Simulation summary

With HSE06, we obtain for the (11-20) surface of MgPb4S2Se3 in R3m (4.2 Å film) (remark: doubtful: the cells may differ in a second way, such as a distortion that only some of them made, so their differences needn't come from the stated change) a calculated band gap of 2.7 eV.

With HISS, we obtain for CaZnO$_{2}$(10$\bar{1}$0) surface in P3$_{1}$21 (t$_{film}$ = 6.3 Å) a calculated band gap of 4.4 eV.